First-principles data

crystal	space group	case	functional	remark	result	measured
GdLa2O3	P-3m1, #164	-	DFT-HSE06	-	calculated electronic band gap 0.00 eV	-
CuHf4Si4	C2/m, #12	(20-1) slab	DFT-r2SCAN	-	work function φ 4.34 eV	-
Th3CaN4	Pm-3m, #221	-	r²SCAN+rVV10	-	bulk modulus B0 174 GPa	-
stibioclaudetite (SbAsO3)	P21/c	-	the RPA on formation and cohesion (on r²SCAN's orbitals)	-	RPA atomization energy per atom 3.99 eV/atom; compound formation energy from RPA total energies -1.40 eV/atom	-
tetragonal WSi2	I4/mmm, #139	-	the RPA on formation and cohesion (on r²SCAN's orbitals)	-	RPA atomization energy per atom 6.07 eV/atom; compound formation energy from RPA total energies -0.29 eV/atom	formation enthalpy = -92.9 kJ/mol (tetragonal)
VHfO4	P2/c, #13	-	DFT-HSE06	the magnetic order is undecided	net magnetization 0.00 Bohr magnetons per atom	-
SrCa4O5	C2/m	-	DFT-r2SCAN	-	modulus of elasticity in shear 75 GPa; Young's modulus (Y) 184 GPa	-
CrPtSbO6	P4_2nm, #102	(111) slab	r²SCAN+U	may be polar	surface energy per unit area 1.74 J m⁻²	-
Hf3Ba4O10	I4/mmm, #139	-	DFT-r2SCAN	-	crystallographic density Dx 7.86 g/cm^3; E_compound − E_competing phases 0 meV atom⁻¹; cohesive energy (E_coh) 6.83 eV/atom	-
Tl8S3I2	C2/m, #12	(001) slab	r²SCAN+rVV10	perhaps lowered by a distortion	surface energy per unit area 0.24 J m⁻²	-
SnZrF6	P2/c, #13	-	DFT-HSE06	-	calculated minimum vertical gap between the valence and conduction bands 5.03 eV	-
K2SnO3	Pnma	-	DFT-r2SCAN	-	average potential for lithium uptake down to 1.5 V 1.62 V; capacity for lithium uptake on discharge to 1.5 V 128 mAh/g; volume change on Li uptake down to 1.5 V 17 %; share of the capacity that could be charge-compensated by complete reduction of tin 100 %	-
MgVO2	R-3m	-	r²SCAN+U	-	bulk modulus B0 175 GPa	-
MnMgN2	Pnma, #62	-	DFT-r2SCAN	-	crystallographic density Dx 4.14 g/cm^3; E_compound − E_competing phases 211 meV atom⁻¹; cohesive energy (E_coh) 4.27 eV/atom	-
AlHg2CuS4	I-42m, #121	(001) slab	DFT-r2SCAN	-	IP 5.12 eV	-
V5Te4	C2/m, #12	-	DFT-r2SCAN	-	maximum local magnetic moment 2.29 μB; magnetisation μ0M 0.17 T; abs((N_↑ − N_↓)/(N_↑ + N_↓)) at EF 44 %	-
LiGaO2	Pna21	-	DFT-r2SCAN	-	crystallographic density Dx 4.21 g/cm^3; E_compound − E_competing phases -87 meV atom⁻¹; cohesive energy (E_coh) 4.74 eV/atom	density = 4.187 g/cm³ (orthorhombic, point group mm2, single crystal)
Ti2CN	P4/mmm	-	DFT-r2SCAN	-	ΔHf -1.50 eV/atom	-
SnP2S6	R3, #146	light: sun, lifetime: 1, gap: HSE06, bands: semilocal, shift: -0.39	a photovoltaic cell's simulation (drift-diffusion from r²SCAN+rVV10 and HSE06, with an input set by hand)	with an input set by hand	solar-to-electric conversion efficiency 11.18 %; PV cell open circuit voltage under solar irradiation 1.01 V; short-circuit current per unit incident power under solar illumination 137 mA/W; FF (solar illumination) 81 %	-
B2 CoGa	Pm-3m	no spin	DFT-r2SCAN	-	bulk modulus B0 204 GPa	-
Zn6Ni6Ce	Immm, #71	-	DFT-r2SCAN	-	modulus of elasticity in shear 54 GPa; Young's modulus (Y) 144 GPa	-
Ca4N2ClF	R-3m	-	DFT-r2SCAN	-	modulus of elasticity in shear 45 GPa; Young's modulus (Y) 111 GPa	-
CoV8	I4/mmm, #139	(301) slab	DFT-r2SCAN	-	surface energy per unit area 2.63 J m⁻²	-
SrBr2	Pnma	(301) surface	DFT-r2SCAN	-	surface energy per unit area 0.17 J m⁻²	-
V2TlTe4	C2/m, #12	-	r²SCAN+rVV10	-	volume per atom 29.1 Å^3/atom	-
Ru2BiO6	P-31m, #162	-	DFT-r2SCAN	-	modulus of elasticity in shear 63 GPa; Young's modulus (Y) 166 GPa	-
GaAsSe	Pnma, #62	-	AMSET (on r²SCAN's bands)	-	electron mobility μn in the solar cell 287.9 cm²/Vs; hole mobility μp in the solar cell 70.3 cm²/Vs	-
chalcopyrite MgSiP2	I-42d, #122	-	DFT-r2SCAN	-	structural energy difference, α-NaFeO2-type minus given structure 286 meV atom⁻¹	-
Co3Si	P6_3/mmc, #194	(20-21) slab, no spin	DFT-PBEsol	-	surface energy per unit area 2.77 J m⁻²	-
HgY2O4	C2/m, #12	-	DFT-r2SCAN	-	volume per atom 14.8 Å^3/atom	-
chalcopyrite ZnGeP2	-	-	DFT-r2SCAN	-	r2SCAN electronic dielectric constant 10.55	electronic permittivity = 10.07 (chalcopyrite)
Cu13Li3	Im-3m, #229	-	DFT-r2SCAN	the crystal is unstable	energy released in the reaction with solid sulfur 4.50 eV per S atom	-